compound  space group  method  density of electronic states g(E) within roughly 0.4 eV on either side of the Fermi level [states/eV per atom]
Y2InN  R-3m, #166  rev-vdW-DF2  0.556